{"formula": "GeHF3", "sg": "No. 160", "xc": "rev-vdW-DF2", "D_calc [g/cm^3]": 2.85, "energy relative to the most stable decomposition products [meV atom⁻¹]": 99}